Task: estimate the PBEsol ΔSCF on r²SCAN geometries result for the Al_Y-V_Y complex in cubic yttrium sesquioxide (charge -3, on the Y site with 6 O at 2.28 Å and the Y site with 6 O at 2.25 to 2.33 Å, atom: Al with 4 O at 1.77 to 1.87 Å, part of the defect) (remark: such values missed their lab check, which had only other elements).
Answer: core-level Al 2p binding-energy shift (relative to Al on Y's site at charge 0) -1.09 eV

Q: What does LC-ωPBE-D3(BJ)/SMD//B3LYP-D4 give for SiCN etching in water (cluster Si(CH3)2(NH2)-NHSiH3, Si-N bond broken by 2 HF) (associative mechanism, 3 additional explicit waters, preformed etchant complex at 1 mol/L) (remark: this method missed its lab check)?
A: The Gibbs energy of the product complex relative to the separated reactants (25 °C) is -70.9 kJ/mol.

Task: estimate the ωB97M-V/SMD//B3LYP-D4 result for the reaction SiF3(SiH3) + S(O)2(OH)(OOH) → SiF3(OSiH3) + H2SO4 in aqueous solution (pure water as a continuum only, non-dissociated solutes at 1 mol/L) (remark: checked against only a few measurements).
Answer: Gibbs energy of reaction at 25 °C -556.0 kJ/mol and electronic energy of reaction -563.4 kJ/mol

Task: estimate the DFT (r2SCAN) result for the 14 O atoms (those within 4 Å of the defect) at an O vacancy holding two H (charge 0; as two H on metals; the missing O was bonded to 3 In and 1 Zn; nearest metals Zn at 2.3 Å, In at 2.3 Å, In at 2.4 Å, In at 2.5 Å and In at 3.0 Å) in amorphous phase of In-Ga-Zn-O with 1:3:6 cation stoichiometry (remark: not checked against measurements; a learned potential made the glass).
Answer: mean initial-state O 1s binding-energy shift (relative to the same atoms without the defect) 0.00 eV

Q: What does r²SCAN+rVV10 give for the reaction Si-CH3 + CH3OH → Si-OCH3 + CH4 of one molecule with one Si-CH3 bond in porous organosilicate glass (SiCOH) with two methyl groups to three Si (modelled as Si27C18O45H54) (at one 1.85 Å bond picked for a low product, with the attacked Si bonded to 3 O and 1 C, and the leaving C to 3 H and 1 Si at angles of 111°, 111° and 112° to the bond) (remark: this method missed its lab check on reaction energies; the glass is a bond-switching model)?
A: The reaction energy (from the free gas and the empty glass, with the by-product removed to the gas, negative if favourable) is -1.30 eV.

Task: estimate the transition-state theory with Eckart tunneling on ωB97M-V//ωB97X-D3(BJ) result for the oxidative addition reaction Rh(CH2CHCH2)(CO) + SiH2Cl2 → Rh(CH2CHCH2)(SiH2Cl)Cl(CO) in the gas phase (remark: this method missed its lab check on rates; part of the path wasn't followed, so the barrier may be higher; a lower saddle may exist; overstated, as the saddle lies below the reactants; may be far slower at low pressure).
Answer: log10 of the rate constant in cm³ molecule⁻¹ s⁻¹ (100 °C, high-pressure limit) -9.6, log10 of the rate constant in cm³ molecule⁻¹ s⁻¹ (200 °C, high-pressure limit) -9.8, log10 of the rate constant in cm³ molecule⁻¹ s⁻¹ (300 °C, high-pressure limit) -10.5 and log10 of the rate constant in cm³ molecule⁻¹ s⁻¹ (400 °C, high-pressure limit) -11.1

Q: What does HSE06 at r²SCAN's lattice give for C on Si's site next to P on Si's site in 3C-SiC (space group F-43m) (3C polytype, charge +1, Cs symmetry, local vibrational mode: the highest of 6, mostly of atoms other than the defect's C and P, in a phonon gap) (remark: its lab check passed, but had no case like this)?
A: The harmonic wavenumber is 724 cm-1.

Task: estimate the r²SCAN+rVV10 result for a 4-atom Re cluster on Co(0001) (lowest form found, unreacted with the surface) (remark: this method missed its lab check; the program warned about an electronic state).
Answer: binding energy per atom against isolated adatoms (positive if bound) 1.63 eV, energy to detach one atom as an isolated adatom 2.63 eV, energy per atom relative to the bulk metal 2.02 eV, binding energy per atom against free atoms (positive if bound) 5.94 eV and energy to split into adsorbed clusters of 2 and 2 atoms 3.30 eV

Q: What does DD-PBE0 on HSE06 geometries give for the Ag_Zn-Na_Zn complex in wurtzite zinc monoxide (space group P6_3mc) (-1 charge state, S = 1/2, symmetry close to Cs) (remark: sensitive to the k-mesh)?
A: The net spin on all the Ag atoms is 0.43 electrons, the net spin on all the Na atoms is 0.00 electrons, the net spin on all the O atoms is 0.56 electrons and the net spin on all the Zn atoms is 0.01 electrons.

Q: What does RPBE//rev-vdW-DF2 give for the elementary step Si2H6* → SiH3SiH2* + H* on the Si termination of tetragonal WSi2(112) at 6.4 nm⁻² Br precoverage (in-plane cell area 1.24 nm²) (remark: the layer has a lower arrangement that the search missed; the saddle has no imaginary mode on a rigid slab; the surface itself rearranges; the saddle is mainly another motion than the bond's breaking)?
A: The energy of the transition state relative to the gas-phase reactant is 2.09 eV and the energy of the transition state less that on the clean surface, both relative to the gas is 1.49 eV.

Q: What does DFT (r2SCAN) give for Sb diffusing by the vacancy mechanism in AlTa2C (space group P6_3/mmc) (on the Al sublattice, in a pair with one Al vacancy) (remark: not checked against measurements)?
A: The solute-vacancy binding energy (positive if they attract) is 0.54 eV.

Q: What does r²SCAN+rVV10 give for polar orthorhombic (Pca21) Hf0.5Zr0.5O2 with Ba on 6.25% of the cation sites and compensating vacancies on 3.12% of the O sites ((111) thin film, in-plane biaxial strain +2%, one Hf15Zr15Ba2O62 quasirandom supercell, homogeneous ferroelectric switching along the Pbcm path in which O²⁻ penetrates the cation planes) (remark: the polar phase is strongly distorted)?
A: The mean travel of the anions relative to the cations is 0.772 Å and the effective charge of an anion over its travel is -2.03 e.